compound, case, functional, remark, initial-state zinc 1s core-electron binding energy minus its mean value in the film without defects [eV], "Zn 1s binding energy shift in the initial-state approximation, relative to the same atom without the defect [eV]"
amorphous gallium-zinc oxide (1:5 Ga:Zn), "Zn atom (bonded to 4 O; 3.93 Å from the defect) at interstitial H (charge +1; as a hydroxyl; nearest metals Zn at 2.4 Å, Zn at 2.5 Å, Zn at 2.6 Å, Zn at 2.8 Å and Zn at 2.8 Å)", r2SCAN, "not checked against measurements; a learned potential made the glass; without the cell's charged background, about 0.2 eV higher per unit of positive charge; with the core hole its sign may differ", -0.20, 0.10